HoSBr (Pmmn): theory against experiment

Density
- calculated, optB86b-vdW: 5.37 g/cm³
- calculated, r²SCAN+rVV10: 5.37 g/cm³
- experiment: 5.28 g/cm³ (FeOCl type, X-ray density)